DFT results

O3PdSr [C2221], (111) surface plane, SrO2-terminated, with Pd beneath, from the bulk band edges / r²SCAN / electron affinity χ 4.2 eV
RuSi1−xHfx (x = 0.5) [Pm-3m], configurationally random alloy / HSE06 / computed E_gap 0.4 eV
Co2Fe0.75Ta0.25Ga [Fm-3m], configurationally random alloy / r²SCAN / mean nearest-neighbour Co–Fe distance 2.48 Å / mean nearest-neighbour Co–Ta distance 2.51 Å
Bi2MgNi2Zr [I-42d], (101) surface plane, Ni-terminated, with MgBi beneath, from the bulk band edges / HSE06 / ionization potential (IP) 3.9 eV